CsRbK<sub>2</sub>Se<sub>2</sub> [P4mm] / r2SCAN / hole mass (harmonic mean over directions) 1.676 m_e
Sn<sub>2</sub>CdS<sub>2</sub>Se [P3m1] / N12 / hole mass (harmonic mean over directions) 0.333 m_e
GaNbO4 [I41md] / AM05 / hole mass (harmonic mean over directions) 1.964 m_e
Zr<sub>4</sub>PdPt<sub>3</sub>Ge<sub>4</sub> [P-43m] / PBEsol / hole mass (harmonic mean over directions) 0.430 m_e / shear modulus (Hill average) 63.33 GPa / Young's modulus (Hill average) 167.2 GPa / elastic constant C11 216.8 GPa / elastic constant C12 123.5 GPa
Li<sub>3</sub>Ta<sub>2</sub>BiO<sub>9</sub> [P-3m1] / PBEsol / hole mass (harmonic mean over directions) 1.669 m_e
Na<sub>2</sub>GeBr<sub>2</sub>Cl<sub>2</sub> [Cmmm] / HISS / hole mass (harmonic mean over directions) 1.150 m_e / shear modulus (Hill average) 9.72 GPa / Young's modulus (Hill average) 24.46 GPa / highest zone-centre vibration of the computed cell 210.2 cm⁻¹ / Poisson's ratio (Hill average) 0.259 / longitudinal speed of sound in a polycrystal 3.133 km/s
MgBeSn<sub>2</sub>P<sub>2</sub>As<sub>2</sub> [P1] / PBEsol / hole mass (harmonic mean over directions) 0.209 m_e / shear modulus (Hill average) 32.25 GPa / Young's modulus (Hill average) 82.70 GPa / highest zone-centre vibration of the computed cell 542.6 cm⁻¹ / energy of mixing from BeSnPAs and MgSnPAs in the Cc structure 23.51 meV/atom / Poisson's ratio (Hill average) 0.282
BaScGeF [P4/nmm] / r2SCAN (remark: doubtful) / hole mass (harmonic mean over directions) 4.923 m_e
Pb<sub>2</sub>HgSSe<sub>2</sub> [P3m1] / PBEsol / hole mass (harmonic mean over directions) 0.583 m_e
Rb<sub>2</sub>MgC<sub>2</sub>O<sub>6</sub> [R-3m] / r2SCAN (remark: doubtful) / hole mass (harmonic mean over directions) 1.872 m_e
Mg<sub>4</sub>SSe<sub>2</sub>Te [R3m] / PBEsol / hole mass (harmonic mean over directions) 0.468 m_e / shear modulus (Hill average) 14.35 GPa / Young's modulus (Hill average) 38.97 GPa / elastic constant C11 69.77 GPa / elastic constant C12 35.27 GPa
InAl<sub>4</sub>P<sub>4</sub>Sb [R3m] / LDA (remark: doubtful: the gap is so narrow that the bands may be inverted) / hole mass (harmonic mean over directions) 0.276 m_e
MgPbF<sub>6</sub> [Fm-3m] / r2SCAN (remark: doubtful) / hole mass (harmonic mean over directions) 2.959 m_e
Al<sub>2</sub>BiSbO<sub>8</sub> [Cmmm] / LDA / hole mass (harmonic mean over directions) 1.267 m_e
LiRhS<sub>2</sub> [P-3m1] / LDA / hole mass (harmonic mean over directions) 1.168 m_e
BeZnCdTe<sub>3</sub> [Cc] / PBEsol / hole mass (harmonic mean over directions) 0.275 m_e / shear modulus (Hill average) 23.89 GPa / Young's modulus (Hill average) 61.78 GPa / highest zone-centre vibration of the computed cell 451.9 cm⁻¹ / energy of mixing from BeCd2Te3 and BeZn2Te3 in the Cc structure 2.723 meV/atom / Poisson's ratio (Hill average) 0.293
BeHgGe<sub>2</sub>P<sub>4</sub> [I-4] / LDA / hole mass (harmonic mean over directions) 0.186 m_e
Hf2N2Se [Immm] / PBEsol / hole mass (harmonic mean over directions) 0.366 m_e / shear modulus (Hill average) 62.19 GPa / Young's modulus (Hill average) 161.6 GPa / Poisson's ratio (Hill average) 0.299 / longitudinal speed of sound in a polycrystal 4.933 km/s
NaAgHgGeSSe<sub>3</sub> [P1] / LDA (remark: doubtful: the gap is so narrow that the bands may be inverted) / hole mass (harmonic mean over directions) 0.995 m_e
Au3TaSSe3 [R3m] / PBEsol / hole mass (harmonic mean over directions) 0.421 m_e / shear modulus (Hill average) 18.66 GPa / Young's modulus (Hill average) 47.90 GPa / elastic constant C11 59.51 GPa / elastic constant C12 22.51 GPa
Pb<sub>2</sub>TiHfO<sub>6</sub> [P4mm] / r2SCAN / hole mass (harmonic mean over directions) 0.553 m_e
Ca<sub>2</sub>CN<sub>2</sub>F<sub>2</sub> [P-3m1] / PBEsol (remark: doubtful) / hole mass (harmonic mean over directions) 4.192 m_e
Mg<sub>2</sub>Ge<sub>2</sub>As<sub>3</sub>P [C2] / r2SCAN / hole mass (harmonic mean over directions) 0.228 m_e / shear modulus (Hill average) 31.13 GPa / Young's modulus (Hill average) 80.22 GPa / highest zone-centre vibration of the computed cell 363.3 cm⁻¹ / energy of mixing from MgGeP2 and MgGeAs2 in the I-42d structure 2.161 meV/atom / Poisson's ratio (Hill average) 0.288
BaScAgSe<sub>3</sub> [Cmcm] / r²SCAN+D3(BJ) / hole mass (harmonic mean over directions) 0.438 m_e